Simulation summary

With HSE06, we obtain for CdSiN2 (I-42d) (-1.2% biaxial strain in the (001) plane) a strain normal to the (001) plane of 1.625 %. With SCAN, we obtain for cubic perovskite samarium nickel oxide (initialized in Pm-3m symmetry) a density of states within about 0.2 eV of the Fermi level of 1.333 states/eV per atom, a spin polarisation near the Fermi level of 99.86 % and a largest spin moment on one atom of 5.062 μB. Calculations on BaCuH₆Ti (F4̄3m, no. 216) with PET-OMat-S (machine-learned potential) yield a lowest optical phonon at the zone centre (negative if imaginary) of 120.1 cm⁻¹. Calculations on AlO₈RbSe₂ (P3̄m1, no. 164) with HSE06+BSE yield a binding energy of the lowest direct exciton of 1.661 eV and a refractive index at 589 nm with excitons of 1.696. With HISS, we obtain for Eu2MgZnAl6 (C222) (-1.5% biaxial strain in the (100) plane) a volume of 21.4 Å³ per atom. Calculations on beta-oxygen (R3̄m, no. 166) with HSE06+D3 yield a mean distance to the nearest neighbour of 1.210 Å, a shortest distance from O to its first shell of neighbours of 1.210 Å and a longest distance from O to its first shell of neighbours of 1.210 Å. Calculations on Co₇Ni₅ (Pmm2, no. 25) with EAM (force field) yield a volume of 11.1 Å³ per atom. With PET-OMat-S (machine-learned potential), we obtain for NaSr2Fe2N3 (Cc) an energy of formation of -0.46 eV per atom.